| compound | case | functional | remark | nuclear quadrupole coupling constant C_Q of ¹⁷O [MHz] | asymmetry parameter η of the electric field gradient tensor |
|---|---|---|---|---|---|
| amorphous InGaZnO4 of low density (5.53 g/cm³) | O atom (bonded to 1 In and 3 Zn; 3.54 Å from the defect) at interstitial H (charge +1; as a hydroxyl; nearest metals In at 2.6 Å, In at 2.7 Å, Zn at 2.8 Å, Zn at 3.0 Å and In at 3.1 Å) | r2SCAN meta-GGA | such values missed their lab check; a learned potential made the glass | -1.68 | 0.31 |